Relaxed structures from a DFT study of Co on Zn's site in MgZn7Se8 (F-43m)

They can include metastable forms and reference structures, such as a clean host or a free molecule. Learned potentials proposed many of the starting structures, and made any amorphous part.

A periodic cell (CoMg4Se32Zn27, charge -1, atomic moments summing to 1.9 μB), relaxed in r2SCAN:
64
Lattice="0 11.4043 0 -11.4043 0 0 0 0 11.4043" pbc="T T T"
Mg -11.371 0.037 0.018
Zn -5.693 0.015 0.008
Zn -8.571 2.823 0.029
Zn -2.812 2.891 0.029
Zn -0.027 5.679 0.022
Zn -8.569 8.563 0.012
Zn -2.838 8.563 0.009
Se -4.259 1.435 1.425
Se -7.151 4.258 1.445
Se -9.973 7.125 1.422
Se -7.124 9.989 1.422
Se -9.977 1.509 1.483
Se -1.372 4.25 1.453
Se -4.235 7.167 1.457
Se -1.448 9.963 1.457
Zn -8.58 0.047 2.811
Zn -5.702 2.861 2.842
Zn -2.812 5.673 2.812
Zn -11.395 8.558 2.845
Zn -2.847 0.003 2.877
Co -0.077 2.787 2.912
Zn -8.573 5.673 2.879
Zn -5.716 8.542 2.852
Se -7.151 1.465 4.237
Se -9.979 4.218 4.19
Se -1.449 7.163 4.232
Se -4.252 9.931 4.242
Se -1.454 1.396 4.306
Se -4.258 4.276 4.268
Se -7.129 7.129 4.28
Se -9.977 9.999 4.265
Mg -5.701 0.007 5.695
Zn -0.024 0.004 5.7
Zn -2.844 2.826 5.701
Zn -8.582 2.89 5.653
Mg -11.37 5.683 5.665
Zn -5.693 5.694 5.687
Zn -2.842 8.544 5.691
Zn -8.562 8.566 5.685
Se -9.976 1.437 7.109
Se -1.448 4.246 7.145
Se -7.124 4.278 7.115
Se -4.273 7.13 7.124
Se -1.431 9.971 7.135
Se -4.251 1.46 7.174
Se -9.945 7.171 7.152
Se -7.164 9.95 7.156
Zn -8.561 0.016 8.541
Zn -11.394 2.857 8.549
Zn -8.568 5.689 8.541
Zn -2.838 5.694 8.544
Zn -2.842 0.011 8.562
Zn -5.714 2.851 8.561
Zn -0.008 8.545 8.56
Zn -5.71 8.552 8.553
Se -1.45 1.47 9.944
Se -4.235 4.245 9.939
Se -7.177 7.165 9.94
Se -9.945 9.953 9.935
Se -7.127 1.423 9.976
Se -9.971 4.279 9.981
Se -1.43 7.129 9.978
Se -4.273 9.981 9.977
Mg -5.695 5.711 11.395

A periodic cell (CoMg4Se32Zn27, atomic moments summing to 2.7 μB), relaxed in r2SCAN:
64
Lattice="0 11.4043 0 -11.4043 0 0 0 0 11.4043" pbc="T T T"
Zn -5.708 -0.001 0
Zn -8.562 2.85 0.012
Zn -2.843 2.844 0.014
Zn -0.008 5.694 0.008
Zn -8.562 8.549 0.003
Zn -2.85 8.554 0.006
Se -4.279 1.425 1.425
Se -1.411 4.263 1.438
Se -9.981 7.126 1.427
Se -7.135 9.985 1.427
Se -9.962 1.472 1.47
Se -7.156 4.249 1.452
Se -4.234 7.158 1.465
Se -1.454 9.95 1.454
Zn -2.833 0.015 2.849
Co -11.394 2.862 2.84
Zn -5.707 2.852 2.849
Zn -0.005 8.553 2.849
Zn -8.568 0.009 2.858
Zn -8.562 5.69 2.851
Zn -2.843 5.687 2.858
Zn -5.7 8.556 2.854
Se -7.159 1.46 4.242
Se -9.963 4.232 4.23
Se -1.459 7.165 4.241
Se -4.231 9.956 4.234
Se -1.4 1.453 4.251
Se -4.279 4.276 4.276
Se -7.133 7.128 4.272
Se -9.981 9.977 4.274
Mg -5.694 0.003 5.7
Zn -0.003 0.014 5.689
Zn -8.567 2.845 5.693
Zn -2.834 2.853 5.688
Mg -11.402 5.707 5.698
Zn -5.707 5.702 5.703
Zn -8.557 8.555 5.704
Zn -2.853 8.557 5.699
Se -9.98 1.428 7.128
Se -7.135 4.275 7.121
Se -4.275 7.131 7.125
Se -1.424 9.99 7.116
Se -4.231 1.467 7.151
Se -1.454 4.248 7.157
Se -9.944 7.165 7.162
Se -7.16 9.95 7.156
Zn -5.701 2.848 8.55
Zn -2.853 0.002 8.55
Zn -0.005 2.853 8.552
Zn -8.562 5.698 8.558
Zn -2.85 5.697 8.552
Zn -5.707 8.556 8.551
Zn -0.008 8.556 8.55
Zn -8.556 11.402 8.551
Se -1.459 1.461 9.94
Se -4.233 4.237 9.947
Se -7.165 7.165 9.941
Se -9.944 9.945 9.941
Se -7.133 1.429 9.978
Se -9.981 4.275 9.98
Se -1.427 7.127 9.979
Se -4.275 9.98 9.976
Mg -11.402 0.004 11.399
Mg -5.696 5.708 11.398

A periodic cell (CoMg4Se32Zn27, charge +2, atomic moments summing to 4.2 μB), relaxed in r2SCAN with forces of up to 0.11 eV/Å left:
64
Lattice="0 11.4043 0 -11.4043 0 0 0 0 11.4043" pbc="T T T"
Mg -11.391 0.017 0.009
Zn -11.399 5.7 0.001
Se -4.282 1.426 1.422
Se -7.146 4.254 1.448
Se -9.974 7.145 1.414
Se -1.451 9.946 1.446
Se -7.137 9.985 1.424
Se -9.944 1.514 1.502
Se -1.416 4.248 1.458
Se -4.23 7.168 1.467
Zn -5.711 2.851 2.849
Co -0.001 2.857 2.844
Zn -8.547 5.718 2.82
Zn -5.72 8.544 2.846
Zn -0.025 8.546 2.85
Zn -2.864 11.384 2.821
Zn -2.864 5.713 2.876
Zn -8.551 11.386 2.875
Se -7.162 1.467 4.235
Se -1.393 1.474 4.226
Se -9.945 4.202 4.183
Se -1.454 7.164 4.247
Se -4.231 9.948 4.231
Se -4.282 4.279 4.277
Se -7.133 7.127 4.278
Se -9.982 9.965 4.277
Mg -5.698 0.008 5.695
Zn -8.552 2.828 5.718
Zn -2.864 2.88 5.723
Mg -11.39 5.693 5.684
Zn -5.713 5.707 5.72
Zn -8.554 8.547 5.728
Zn -2.862 8.543 5.703
Zn -11.386 11.382 5.724
Se -9.98 1.426 7.141
Se -7.138 4.278 7.12
Se -4.276 7.135 7.126
Se -1.423 9.983 7.124
Se -4.23 1.472 7.161
Se -1.45 4.256 7.161
Se -9.948 7.158 7.155
Se -7.154 9.956 7.15
Zn -2.867 5.703 8.546
Zn -5.705 8.565 8.541
Zn -2.861 0 8.564
Zn -5.722 2.858 8.562
Zn -0.022 2.851 8.559
Zn -8.546 5.724 8.555
Zn -11.396 8.535 8.57
Zn -8.554 11.377 8.558
Se -1.453 1.456 9.943
Se -4.231 4.236 9.939
Se -7.146 7.174 9.933
Se -9.948 9.951 9.949
Se -7.135 1.424 9.98
Se -9.973 4.29 9.961
Se -1.433 7.119 9.986
Se -4.276 9.981 9.972
Zn -2.863 2.828 11.393
Zn -8.548 2.881 11.388
Mg -5.689 5.716 11.39
Zn -8.547 8.549 11.381
Zn -2.866 8.559 11.401
Zn -5.713 11.385 11.397

A periodic cell (CoMg8Se64Zn55, charge +1, net moment 4 μB), relaxed in r2SCAN:
128
Lattice="-11.4043 0 11.4043 0 11.4043 11.4043 -11.4043 11.4043 0" pbc="T T T"
Mg -5.704 5.701 0.001
Zn -8.555 5.704 2.85
Zn -2.852 0 2.85
Zn -5.706 2.854 2.851
Zn -2.853 5.707 2.852
Zn -11.407 8.555 2.851
Se -4.277 4.271 4.276
Se -7.129 7.123 4.276
Se -9.978 9.973 4.277
Se -12.832 12.828 4.277
Mg -5.702 -0.002 5.702
Zn -8.554 2.854 5.7
Zn -2.853 2.854 5.705
Zn -5.704 5.705 5.702
Zn -8.554 8.556 5.704
Zn -11.407 11.407 5.704
Mg -5.702 11.402 5.702
Mg -11.404 17.105 5.704
Se -7.129 4.271 7.129
Se -4.277 7.123 7.128
Se -12.837 9.968 7.125
Se -9.975 12.83 7.124
Se -9.946 7.157 7.161
Se -7.163 9.94 7.162
Se -15.648 12.86 7.161
Se -12.866 15.643 7.163
Zn -8.554 0 8.553
Zn -11.408 2.853 8.554
Zn -5.701 2.853 8.553
Zn -8.554 5.707 8.553
Zn -2.851 5.704 8.554
Zn -11.405 8.557 8.551
Zn -5.705 8.556 8.553
Zn -14.255 11.407 8.553
Zn -8.553 11.408 8.551
Zn -11.405 14.257 8.554
Se -7.162 7.157 9.945
Se -9.944 9.942 9.942
Se -12.863 12.858 9.945
Se -15.645 15.642 9.943
Se -9.978 4.272 9.978
Se -12.834 7.125 9.975
Se -15.681 9.97 9.975
Se -4.277 9.973 9.977
Se -18.533 12.828 9.978
Se -7.127 12.829 9.975
Se -9.977 15.678 9.976
Se -12.832 18.53 9.978
Zn -14.257 2.854 11.401
Zn -8.554 2.854 11.406
Zn -11.406 5.707 11.404
Mg -5.701 5.701 11.404
Zn -14.257 8.556 11.406
Zn -8.554 8.556 11.402
Zn -2.853 8.554 11.407
Zn -17.106 11.407 11.405
Mg -11.405 11.402 11.405
Zn -5.705 11.408 11.404
Zn -14.254 14.256 11.403
Zn -8.556 14.258 11.403
Zn -11.406 17.106 11.404
Mg -11.405 22.805 11.405
Se -12.833 4.272 12.831
Se -9.976 7.125 12.833
Se -18.533 9.973 12.831
Se -7.129 9.97 12.834
Se -15.681 12.83 12.833
Se -4.277 12.829 12.831
Se -12.833 15.676 12.832
Se -9.978 18.53 12.83
Se -15.647 7.158 12.864
Se -12.866 9.941 12.866
Se -21.351 12.86 12.862
Se -9.945 12.859 12.862
Se -18.566 15.646 12.864
Se -7.164 15.643 12.865
Se -15.649 18.56 12.862
Se -12.866 21.347 12.864
Zn -11.404 2.852 14.254
Zn -17.106 8.556 14.255
Zn -11.406 8.557 14.257
Zn -19.958 11.409 14.255
Zn -14.256 11.408 14.256
Zn -8.555 11.408 14.255
Zn -17.107 14.264 14.262
Zn -11.405 14.257 14.253
Zn -19.951 17.11 14.261
Zn -14.262 17.104 14.26
Zn -17.107 19.951 14.261
Se -12.864 7.157 15.648
Se -15.646 9.94 15.646
Se -18.565 12.859 15.649
Se -7.162 12.859 15.648
Se -21.35 15.644 15.645
Se -9.944 15.642 15.646
Se -12.863 18.561 15.647
Se -15.648 21.348 15.646
Se -9.974 9.97 15.682
Se -12.834 12.83 15.682
Se -15.699 15.696 15.698
Se -18.514 18.509 15.7
Zn -14.257 8.555 17.105
Zn -11.406 11.408 17.105
Zn -19.95 14.265 17.106
Zn -14.264 14.266 17.106
Co -17.108 17.101 17.107
Mg -11.405 17.105 17.105
Zn -14.266 19.948 17.103
Zn -19.95 19.951 17.108
Se -12.832 9.973 18.532
Se -9.979 12.828 18.532
Se -18.517 15.697 18.515
Se -15.703 18.509 18.513
Se -15.648 12.86 18.564
Se -12.865 15.644 18.566
Se -21.351 18.563 18.565
Se -18.567 21.348 18.565
Zn -17.108 14.266 19.949
Zn -11.404 8.556 19.958
Zn -14.256 11.409 19.957
Zn -19.952 17.106 19.951
Zn -14.263 17.111 19.95
Zn -17.109 19.952 19.951
Se -15.649 15.647 21.348
Se -18.564 18.559 21.35
Se -21.349 21.347 21.349
Se -12.863 12.859 21.351
Zn -19.957 19.958 22.805

A periodic cell (CoMg8Se64Zn55, charge -1, net moment 2 μB), relaxed in r2SCAN:
128
Lattice="-11.4043 0 11.4043 0 11.4043 11.4043 -11.4043 11.4043 0" pbc="T T T"
Se -4.273 4.275 4.274
Se -7.127 7.13 4.275
Se -9.981 9.978 4.271
Se -12.829 12.827 4.274
Zn -5.701 5.704 5.702
Zn -8.557 8.561 5.704
Zn -11.408 11.402 5.71
Zn -14.251 14.255 5.704
Se -7.129 4.275 7.13
Se -4.274 7.13 7.129
Se -12.833 9.973 7.128
Se -9.981 12.826 7.133
Se -9.949 7.161 7.157
Se -7.161 9.949 7.161
Se -15.648 12.859 7.157
Se -12.86 15.648 7.161
Zn -8.557 5.71 8.556
Zn -11.413 8.555 8.557
Zn -5.704 8.561 8.557
Zn -14.255 11.397 8.556
Zn -8.559 11.407 8.561
Zn -11.404 14.25 8.559
Zn -17.101 14.255 8.555
Zn -14.25 17.107 8.556
Se -9.948 9.94 9.949
Se -12.866 12.857 9.95
Se -15.645 15.649 9.947
Se -9.975 4.274 9.98
Se -12.823 7.126 9.987
Se -7.156 7.16 9.95
Se -15.684 9.975 9.979
Se -4.27 9.976 9.984
Se -18.531 12.828 9.977
Se -7.134 12.823 9.986
Se -9.981 15.674 9.982
Se -12.827 18.536 9.98
Mg -11.401 0.002 11.402
Zn -14.259 2.859 11.399
Zn -11.404 5.713 11.404
Zn -14.251 8.557 11.397
Zn -8.555 8.555 11.413
Zn -17.096 11.408 11.405
Mg -11.405 11.401 11.405
Zn -5.708 11.404 11.406
Zn -8.559 14.249 11.404
Zn -19.947 14.265 11.412
Zn -14.254 14.252 11.413
Mg -17.104 17.105 11.421
Zn -11.408 17.1 11.408
Zn -14.261 19.95 11.416
Se -12.825 4.273 12.832
Se -9.986 7.126 12.824
Se -18.534 9.979 12.826
Se -7.127 9.981 12.827
Se -15.683 12.832 12.836
Se -4.271 12.824 12.833
Se -12.834 15.678 12.835
Se -9.98 18.537 12.829
Se -15.649 7.159 12.858
Se -12.863 9.944 12.864
Se -21.348 12.865 12.86
Se -9.95 12.858 12.867
Se -18.559 15.641 12.873
Se -7.161 15.648 12.86
Se -15.642 18.557 12.873
Se -12.86 21.353 12.861
Zn -14.25 5.709 14.25
Zn -17.103 8.56 14.25
Zn -5.704 14.254 14.25
Zn -8.556 17.108 14.25
Zn -8.548 5.713 14.259
Zn -11.397 8.557 14.253
Zn -19.949 11.417 14.261
Zn -14.25 11.413 14.251
Zn -8.556 11.399 14.255
Zn -22.796 14.265 14.263
Zn -17.065 14.295 14.305
Zn -11.412 14.252 14.254
Zn -14.296 17.06 14.302
Zn -17.124 19.941 14.263
Zn -11.417 19.951 14.263
Zn -14.261 22.798 14.265
Se -15.647 9.949 15.647
Se -18.568 12.868 15.648
Se -7.156 12.859 15.649
Se -9.947 15.65 15.646
Se -18.566 18.547 15.648
Se -12.872 18.559 15.647
Se -12.857 7.159 15.651
Se -9.985 9.984 15.683
Se -12.832 12.83 15.682
Se -21.337 15.639 15.654
Se -15.73 15.724 15.75
Se -15.644 21.331 15.653
Zn -14.25 8.56 17.103
Mg -17.105 11.422 17.107
Zn -11.407 11.41 17.098
Zn -14.29 14.288 17.077
Zn -8.555 14.255 17.101
Mg -22.789 17.104 17.107
Mg -11.421 17.105 17.106
Co -17.17 17.193 17.076
Zn -19.948 19.943 17.087
Zn -14.284 19.912 17.145
Mg -17.104 22.789 17.105
Zn -19.918 14.284 17.156
Se -12.824 9.976 18.535
Se -9.973 12.826 18.533
Se -18.471 15.711 18.498
Se -15.694 18.477 18.523
Se -15.643 12.863 18.572
Se -12.867 15.642 18.568
Se -21.338 18.556 18.57
Se -18.558 21.332 18.568
Zn -17.139 14.275 19.937
Zn -11.408 14.265 19.949
Zn -19.92 17.056 19.927
Zn -14.268 17.127 19.945
Zn -17.069 19.913 19.932
Zn -22.794 19.951 19.948
Zn -19.945 22.8 19.947
Zn -14.258 11.414 19.951
Se -12.858 12.864 21.35
Se -15.643 15.638 21.348
Se -18.569 18.56 21.343
Se -21.347 21.353 21.347
Mg -17.105 17.104 22.789
Zn -19.949 19.952 22.796

A periodic cell (CoMg8Se64Zn55, net moment 3 μB), relaxed in r2SCAN:
128
Lattice="-11.4043 0 11.4043 0 11.4043 11.4043 -11.4043 11.4043 0" pbc="T T T"
Zn -2.852 2.85 0.001
Mg -5.701 5.7 0.002
Zn -8.555 8.554 0.002
Zn -2.851 0 2.851
Zn -0.001 2.85 2.852
Zn -5.703 2.853 2.852
Zn -8.552 5.703 2.851
Zn -2.853 5.703 2.853
Zn -11.406 8.554 2.851
Zn -5.703 8.553 2.853
Zn -8.556 11.406 2.853
Se -4.277 4.275 4.277
Se -7.128 7.126 4.278
Se -9.978 9.975 4.277
Se -12.832 12.829 4.278
Zn -8.554 2.852 5.703
Zn -2.851 2.853 5.703
Mg -11.403 5.699 5.704
Zn -5.703 5.702 5.703
Mg 0 5.7 5.702
Zn -8.553 8.554 5.703
Zn -2.852 8.553 5.703
Mg -17.106 11.403 5.703
Zn -11.403 11.406 5.703
Mg -5.702 11.401 5.703
Se -7.128 4.275 7.129
Se -4.277 7.126 7.129
Se -12.829 9.978 7.13
Se -9.977 12.83 7.132
Se -9.943 7.162 7.16
Se -7.163 9.943 7.163
Se -15.647 12.865 7.16
Se -12.866 15.646 7.163
Zn -8.554 0 8.553
Zn -11.406 2.852 8.553
Zn -5.703 2.852 8.553
Zn -8.554 5.703 8.554
Zn -2.851 5.703 8.552
Zn -11.405 8.553 8.554
Zn -5.704 8.554 8.553
Zn -0.001 8.554 8.556
Zn -14.256 11.406 8.554
Zn -8.553 11.404 8.553
Zn -2.852 11.405 8.556
Zn -11.407 14.256 8.553
Se -7.16 7.162 9.944
Se -9.944 9.945 9.944
Se -12.861 12.862 9.946
Se -15.645 15.647 9.942
Se -9.978 4.274 9.978
Se -12.83 7.129 9.98
Se -15.679 9.977 9.98
Se -4.277 9.976 9.979
Se -18.533 12.829 9.978
Se -7.131 12.831 9.978
Se -9.977 15.677 9.978
Se -12.832 18.53 9.979
Zn -8.554 2.852 11.405
Zn -11.405 5.702 11.406
Mg -5.703 5.699 11.403
Zn -14.255 8.554 11.406
Zn -8.555 8.553 11.404
Zn -2.851 8.555 11.406
Zn -17.108 11.405 11.406
Mg -11.404 11.401 11.405
Zn -5.703 11.406 11.404
Zn -14.256 14.255 11.403
Zn -8.553 14.256 11.407
Zn -11.404 17.107 11.404
Mg -11.405 22.805 11.406
Se -12.832 4.274 12.833
Se -9.978 7.129 12.832
Se -18.534 9.976 12.833
Se -7.13 9.977 12.83
Se -15.679 12.829 12.832
Se -4.277 12.829 12.832
Se -12.83 15.678 12.83
Se -9.979 18.53 12.832
Se -15.647 7.162 12.865
Se -12.865 9.944 12.866
Se -21.35 12.864 12.862
Se -9.946 12.863 12.863
Se -18.569 15.646 12.868
Se -7.163 15.646 12.866
Se -15.648 18.566 12.86
Se -12.866 21.347 12.866
Zn -11.406 8.554 14.256
Zn -14.256 11.404 14.256
Zn -8.554 11.406 14.257
Zn -17.107 14.262 14.261
Zn -11.404 14.255 14.257
Zn -19.951 17.109 14.263
Zn -14.258 17.108 14.257
Zn -17.109 19.955 14.259
Se -12.864 7.161 15.648
Se -15.645 9.943 15.646
Se -18.564 12.864 15.648
Se -7.16 12.865 15.648
Se -21.347 15.647 15.644
Se -9.942 15.647 15.646
Se -12.861 18.565 15.649
Se -15.646 21.35 15.646
Se -9.978 9.976 15.68
Se -12.831 12.829 15.68
Se -15.697 15.702 15.698
Se -18.506 18.511 15.704
Zn -11.406 11.404 17.108
Zn -19.953 14.261 17.108
Zn -14.262 14.262 17.107
Co -17.106 17.099 17.109
Zn -19.952 19.952 17.107
Zn -14.259 19.955 17.108
Se -12.832 9.976 18.534
Se -9.978 12.83 18.534
Se -18.517 15.698 18.517
Se -15.702 18.513 18.508
Se -15.647 12.864 18.566
Se -12.868 15.647 18.569
Se -21.35 18.567 18.565
Se -18.567 21.346 18.568
Zn -17.108 14.261 19.955
Zn -19.954 17.109 19.956
Zn -14.262 17.111 19.952
Zn -17.106 19.954 19.953
Se -15.643 15.647 21.348
Se -21.348 21.349 21.348
Se -12.862 12.863 21.351
Se -18.564 18.567 21.352

A periodic cell (CoMg4Se32Zn27, charge +1, net moment 4 μB), relaxed in HSE06 with forces of up to 0.13 eV/Å left:
64
Lattice="0 11.4043 0 -11.4043 0 0 0 0 11.4043" pbc="T T T"
Zn -2.855 2.845 0
Zn -8.56 8.549 0
Se -4.275 1.426 1.422
Se -7.158 4.246 1.446
Se -1.417 4.272 1.424
Se -9.978 7.129 1.422
Se -7.131 9.986 1.424
Se -1.445 9.959 1.45
Se -9.944 1.46 1.456
Se -4.238 7.165 1.457
Zn -5.703 2.854 2.846
Zn -8.55 5.7 2.846
Zn -2.859 5.687 2.849
Zn -5.716 8.545 2.849
Zn -0.006 8.549 2.845
Zn -2.855 11.399 2.845
Zn -8.555 0.001 2.852
Zn -11.402 2.849 2.852
Se -7.154 1.463 4.241
Se -9.94 4.25 4.241
Se -1.458 7.157 4.239
Se -4.246 9.947 4.239
Se -1.419 1.428 4.273
Se -4.271 4.269 4.279
Se -7.134 7.132 4.279
Se -9.976 9.985 4.273
Mg -5.702 0.003 5.692
Zn -8.559 2.845 5.694
Zn -2.853 2.848 5.704
Mg -11.4 5.701 5.692
Co -5.705 5.699 5.689
Zn -2.859 8.545 5.697
Zn -8.555 8.55 5.704
Zn -0.011 11.393 5.698
Se -9.975 1.429 7.127
Se -7.132 4.272 7.112
Se -4.275 7.128 7.112
Se -1.422 9.982 7.128
Se -4.247 1.464 7.159
Se -1.455 4.256 7.154
Se -9.94 7.156 7.159
Se -7.148 9.949 7.154
Zn -0.01 2.849 8.543
Zn -5.713 2.854 8.547
Zn -8.55 5.69 8.548
Zn -2.862 5.704 8.548
Zn -5.7 8.542 8.547
Zn -8.555 11.394 8.543
Zn -0.004 8.545 8.55
Zn -2.859 11.399 8.55
Se -1.454 1.46 9.942
Se -4.242 4.242 9.947
Se -7.162 7.162 9.947
Se -9.944 9.949 9.942
Se -7.13 1.428 9.973
Se -9.976 4.274 9.973
Se -1.421 7.128 9.977
Se -4.275 9.983 9.977
Mg -11.395 0.009 11.391
Zn -8.558 2.846 11.396
Mg -5.702 5.701 11.398
Zn -0.006 5.696 11.4
Zn -2.85 8.553 11.399
Zn -5.707 11.398 11.4

A periodic cell (CoMg4Se32Zn27, net moment 3 μB), relaxed in HSE06:
64
Lattice="0 11.4043 0 -11.4043 0 0 0 0 11.4043" pbc="T T T"
Zn -2.85 8.554 0
Se -4.273 1.422 1.419
Se -9.952 1.452 1.449
Se -7.154 4.25 1.448
Se -1.424 4.271 1.42
Se -9.982 7.131 1.419
Se -7.133 9.98 1.42
Se -1.45 9.954 1.447
Se -4.246 7.158 1.452
Zn -5.706 2.846 2.844
Zn -0.002 2.845 2.848
Zn -8.558 5.698 2.844
Zn -2.85 5.695 2.846
Zn -5.708 8.553 2.846
Zn -0.005 8.553 2.845
Zn -8.558 11.402 2.848
Zn -2.851 11.399 2.846
Se -7.158 1.455 4.242
Se -9.949 4.245 4.242
Se -1.456 7.157 4.241
Se -4.247 9.948 4.241
Se -1.424 1.423 4.268
Se -4.28 4.277 4.274
Se -7.127 7.124 4.274
Se -9.981 9.979 4.268
Mg -5.698 0.004 5.694
Zn -8.555 2.849 5.702
Zn -2.849 2.847 5.7
Mg -11.4 5.706 5.694
Co -5.695 5.708 5.692
Zn -8.557 8.554 5.7
Zn -2.851 8.553 5.7
Zn -0.001 11.403 5.698
Se -9.979 1.424 7.125
Se -7.12 4.284 7.114
Se -1.451 4.25 7.148
Se -4.278 7.125 7.122
Se -7.154 9.952 7.148
Se -1.424 9.98 7.125
Se -4.247 1.454 7.155
Se -9.95 7.157 7.155
Zn -0.003 2.847 8.55
Zn -8.556 11.401 8.55
Zn -5.707 2.849 8.551
Zn -8.555 5.697 8.551
Zn -2.849 5.697 8.553
Zn -5.706 8.555 8.552
Zn -0.003 8.553 8.553
Zn -2.851 11.401 8.553
Se -1.453 1.453 9.947
Se -4.247 4.245 9.946
Se -7.159 7.157 9.945
Se -9.951 9.95 9.946
Se -7.131 1.425 9.974
Se -9.979 4.272 9.974
Se -1.424 7.13 9.977
Se -4.274 9.98 9.977
Mg -11.402 0.002 11.397
Zn -8.556 2.848 11.403
Zn -2.852 2.845 11.402
Mg -5.698 5.706 11.398
Zn -0.001 5.698 11.402
Zn -8.559 8.552 11.402
Zn -5.706 11.402 11.402

A periodic cell (CoMg4Se32Zn27, charge -1, net moment 2 μB), relaxed in HSE06:
64
Lattice="0 11.4043 0 -11.4043 0 0 0 0 11.4043" pbc="T T T"
Zn -8.55 2.854 0.003
Zn -0.007 5.7 0.003
Zn -5.703 11.397 0.003
Se -4.278 1.428 1.42
Se -1.422 4.276 1.42
Se -9.977 7.126 1.42
Se -4.24 7.164 1.447
Se -7.127 9.981 1.419
Se -1.445 9.959 1.442
Se -9.949 1.455 1.452
Se -7.152 4.251 1.45
Zn -2.851 0.002 2.845
Zn -11.402 8.553 2.845
Zn -8.55 0.001 2.852
Zn -11.402 2.854 2.852
Zn -5.662 2.889 2.874
Zn -8.514 5.741 2.875
Zn -2.871 5.679 2.866
Zn -5.725 8.533 2.866
Se -7.152 1.464 4.233
Se -9.94 4.252 4.234
Se -1.452 7.162 4.235
Se -4.241 9.952 4.235
Se -1.424 1.427 4.271
Se -4.294 4.325 4.29
Se -7.079 7.109 4.29
Se -9.977 9.98 4.27
Mg -5.695 0.006 5.691
Zn -8.558 2.845 5.715
Zn -2.878 2.889 5.657
Mg -11.398 5.708 5.691
Zn -8.515 8.525 5.656
Zn -2.872 8.531 5.718
Zn -0.006 11.397 5.695
Co -5.776 5.628 5.768
Se -9.99 1.413 7.125
Se -4.238 1.465 7.148
Se -1.454 4.251 7.147
Se -4.295 7.108 7.073
Se -9.94 7.166 7.149
Se -7.152 9.95 7.147
Se -1.424 9.981 7.12
Se -7.176 4.227 7.171
Zn -2.856 0 8.545
Zn -0.008 2.853 8.544
Zn -2.88 5.74 8.51
Zn -5.663 8.523 8.509
Zn -0.001 8.548 8.545
Zn -8.55 11.395 8.545
Zn -5.719 2.847 8.555
Zn -8.558 5.684 8.554
Se -1.456 1.455 9.945
Se -4.238 4.251 9.938
Se -7.154 7.166 9.937
Se -9.949 9.947 9.945
Se -7.131 1.414 9.986
Se -9.991 4.273 9.986
Se -1.424 7.126 9.972
Se -4.278 9.979 9.972
Mg -11.397 0.006 11.394
Zn -2.855 2.853 11.4
Mg -5.697 5.708 11.396
Zn -8.551 8.547 11.4
Zn -2.85 8.554 11.397

A periodic cell (CoMg4Se32Zn27, charge +3), relaxed in HSE06:
64
Lattice="0 11.4043 0 -11.4043 0 0 0 0 11.4043" pbc="T T T"
Zn -2.839 2.833 0.007
Zn -8.571 8.564 0.006
Zn -2.848 8.556 0.009
Se -4.276 1.437 1.44
Se -7.153 4.251 1.441
Se -1.444 4.28 1.44
Se -9.967 7.128 1.44
Se -7.125 9.959 1.44
Se -9.941 1.463 1.453
Se -4.252 7.152 1.453
Se -1.455 9.949 1.452
Zn -5.785 2.804 2.805
Zn -0.013 2.832 2.834
Zn -8.602 5.618 2.803
Zn -2.829 5.761 2.823
Zn -5.644 8.573 2.825
Zn -0.013 8.555 2.844
Zn -8.571 11.391 2.834
Zn -2.849 11.391 2.844
Se -7.155 1.441 4.24
Se -9.963 4.248 4.24
Se -1.461 7.152 4.247
Se -4.252 9.943 4.248
Se -1.446 1.437 4.271
Se -9.967 9.958 4.27
Se -4.412 4.371 4.401
Se -7.033 6.992 4.4
Zn -8.581 2.822 5.609
Zn -2.83 8.574 5.64
Zn 0.001 0 5.709
Co -5.66 5.744 5.663
Mg -0.003 5.708 5.692
Mg -5.696 11.401 5.692
Zn -2.812 2.805 5.779
Zn -8.599 8.592 5.778
Se -6.949 4.455 6.943
Se -4.402 7.001 7.036
Se -9.95 1.454 7.114
Se -1.448 4.252 7.148
Se -7.152 9.956 7.147
Se -1.444 9.96 7.12
Se -4.245 1.441 7.151
Se -9.962 7.159 7.151
Zn -8.564 0.009 8.557
Zn -11.394 2.839 8.558
Zn -5.614 2.824 8.575
Zn -2.808 5.619 8.598
Zn -8.578 5.788 8.572
Zn -5.784 8.595 8.597
Zn -0.01 8.565 8.566
Zn -2.838 11.393 8.566
Se -7.12 1.454 9.944
Se -1.456 1.462 9.938
Se -9.949 4.284 9.943
Se -9.942 9.947 9.938
Se -4.245 4.248 9.958
Se -1.443 7.13 9.963
Se -7.156 7.159 9.957
Se -4.274 9.96 9.963
Mg -11.402 0.002 11.399
Zn -5.717 0.001 11.398
Zn -8.564 2.839 11.387
Zn -11.402 5.687 11.397
Mg -5.697 5.707 11.4
